Calculated properties

compound, symmetry, theory, mean atomic volume [Å3/atom]
CaF₆Sn, Fm3̄m, vdW-DF-C09, 19